trigonal F3LiMn (P3c1, #158) by r2SCAN+U → volume 11.4 Å³ per atom
orthorhombic La3NiO (Pnma, #62) by r²SCAN → bulk modulus 67 GPa
cubic C3Sc4 (I-43d, #220), carriers: electrons by a model fitted to full electron-phonon transport (PBEsol, on bands fitted to HSE06's) → peak power factor with electrons 26 μW/(cm K²)
cubic Ca2HgSn (Fm-3m, #225) by r²SCAN → formation energy -0.73 eV per atom
rhombohedral Na2O11Ta4 (R-3c, #167) by r2SCAN+U → density 7.69 g/cm³ [observed: density = 7.706 g/cm³ (natrotantite, calculated from X-ray cell)]
rhombohedral ordered PbTe0.5Se0.5 (R-3m, #166) by r2SCAN+rVV10 → density 8.20 g/cm³, energy above competing phases 8 meV/atom, cohesive energy 3.42 eV/atom
orthorhombic LaSbSi (Cmcm, #63) by r²SCAN → volume 26.9 Å³ per atom
cubic Co3Ge3Si4(110) slab (Im-3m, #229), NSP calculation by r²SCAN → surface energy 1.23 J/m²
rhombohedral Ga4Hf3Te8 (R-3m, #166) by HSE → net magnetic moment 0.00 μB per atom
tetragonal I8Rb2Sn4Te (I4/m, #87) by HSEsol → electronic permittivity 5.51, lowest optical vibration at Γ 18 cm⁻¹, highest vibration at Γ, with the longitudinal shift 154 cm⁻¹
orthorhombic S4SrTb2 (Pnma, #62) by r2SCAN+rVV10 → volume 24.4 Å³ per atom
monoclinic Au2MgO4 (C2/c, #15), temperature: 300 by Boltzmann equation in PET-MAD, on a structure that the potential relaxed and DFT didn't → mean lattice thermal conductivity at 300 K by the Boltzmann equation in a learned potential 4.38 W/(m K), lattice thermal conductivity in its best direction at 300 K by the Boltzmann equation in a learned potential 5.77 W/(m K), lattice thermal conductivity in its worst direction at 300 K by the Boltzmann equation in a learned potential 3.56 W/(m K), ratio of the best direction's lattice thermal conductivity to the worst's at 300 K by the Boltzmann equation in a learned potential 1.62, mean lattice thermal conductivity with one isotope of each element at 300 K by the Boltzmann equation in a learned potential 4.39 W/(m K), mean width of the phonons, as a share of their frequency, at 300 K by the Boltzmann equation in a learned potential 2.78 %
Zn16Zr15TiN32 (Pm) by r²SCAN → largest longitudinal piezoelectric stress coefficient 2.12 C/m², largest longitudinal piezoelectric strain coefficient 38.2 pC/N, largest longitudinal piezoelectric voltage coefficient 163.8 mV m/N, largest piezoelectric shear coefficient 44.7 pC/N, hydrostatic piezoelectric coefficient 9.8 pC/N, largest coupling of a longitudinal thickness vibration 17.5 %
monoclinic Sb2Zn (P21/c, #14), temperature: 600, bands: hse06, carriers: electrons, doping: 19 by AMSET without the carriers' screening of phonons (r2SCAN's bands fitted to HSE06's, with spin-orbit coupling) → rate at which polar phonons scatter electrons in the pure crystal at 600 K 15.2 per ps, Seebeck coefficient with 10¹⁹ electrons per cm³ at 600 K by AMSET -355 μV/K
triclinic F9OP (P1, #1) by r2SCAN+rVV10 → density 2.31 g/cm³, cohesive energy 2.86 eV/atom
RbMn4O8 (C2/m) by r²SCAN (remark: the magnetic order is undecided) → largest atomic moment 2.72 μB, magnetisation 0.00 T, size of the spin polarisation at Fermi level 0.00 %, lead of parallel spins over the best other order -9 meV per magnetic atom
titanium(IV) oxide-II (Pbcn, #60) by r2SCAN+rVV10 → density 4.35 g/cm³, energy above competing phases -148 meV/atom, cohesive energy 6.92 eV/atom [observed: density = 4.39 g/cm³ (srilankite); TiO2 (phase not stated): cohesive energy = 435 kcal/mol]
tetragonal AgHgPd2 (I4/mmm, #139) by GGA-PBEsol → resistivity at 300 K of a square wire 8 nm wide 15.8 μΩ cm
monoclinic FeNiSi2 (P21, #4) by r²SCAN → bulk modulus 203 GPa
Mg14Ti7O12N9 (P-3m1) by GGA-PBEsol → volume 9.4 Å³ per atom
trigonal ordered WSe1.5S0.5 (P3m1, #156) by HSE → calculated band gap 1.42 eV
AsSF (P212121), (103) surface by r2SCAN+rVV10 → surface energy 0.22 J/m²
CuGaSi2As4 (I-4), (110) surface by r2SCAN+rVV10 (remark: may be polar) → surface energy 0.96 J/m²
CaHf2N3 (P-3m1) by r²SCAN → contrast of the reflectance between polarisations at 633 nm 28 points, mean ε2 of the transitions between bands from 800 to 2500 nm 12.0, mean absorption of a small sphere in water from 700 to 1350 nm 22.0 μm² per μm³, mean absorption of a small sphere in water from 400 to 700 nm 17.8 μm² per μm³
rhombohedral LiNbO6W (R3, #146) by r2SCANh → electronic permittivity 3.91, lowest optical vibration at Γ 164 cm⁻¹, highest vibration at Γ, with the longitudinal shift 901 cm⁻¹
hexagonal Gd2O3 (P-3m1) by Boltzmann equation in r2SCAN → share of the lattice thermal conductivity that is tunnelling between modes at 300 K by the Boltzmann equation in r2SCAN 5.00 %, mean width of the phonons, as a share of their frequency, at 300 K by the Boltzmann equation in r2SCAN 3.20 %
monoclinic ordered Cs2Hg1.5Zn1.5GeSe6 (C2/c, #15) by r²SCAN → shear modulus 12 GPa, Young's modulus 31 GPa
tetragonal O6Sb2Tl (P42/mnm, #136) by r²SCAN → shear modulus 62 GPa, Young's modulus 167 GPa
tetragonal BaPb4Se5 (I4/m, #87), temperature: 300 by Boltzmann equation in r2SCAN+rVV10 → mean width of the phonons, as a share of their frequency, at 300 K by the Boltzmann equation in r2SCAN 14.46 %
monoclinic tungstic oxide(001) slab (P2, #3) by r²SCAN (remark: perhaps lowered by a distortion) → surface energy 0.58 J/m²
monoclinic AlBi2Cs3 (P21/c, #14) by r2SCAN+rVV10 → Debye mean of the sound speeds 1.21 km/s, highest sound speed in any direction 2.14 km/s, lowest sound speed in any direction 0.83 km/s, acoustic impedance of a polycrystal 10.0 MRayl, least lattice thermal conductivity at 300 K by Cahill's model 0.18 W/(m K)
orthorhombic HKMn2Te2 (Pmmn, #59) by r2SCAN+rVV10 → formation energy -0.62 eV per atom